First-principles data

ZrPtS₄ (#10), uniaxial strain ε = -1% along [001]; rSCAN; direction-averaged hole mass mh (harmonic mean): 0.623 m_e
Mg2Ti2Ir2InAl (P-4m2), +1% biaxial strain in the (001) plane, other dimensions held; HSE06 hybrid DFT; computed direct band gap: 1.534 eV; median energy of optical transitions: 3.436 eV; strain energy: 2.831 meV/atom; mean in-plane normal stress in the tension-positive convention: 3.201 GPa
UFeS3 (Cmcm); OFR2; computed Eg: 0.00 eV
Fe2PdPtTe8 (C2/m); r2SCAN meta-GGA; net magnetization: 0.19 Bohr magnetons per atom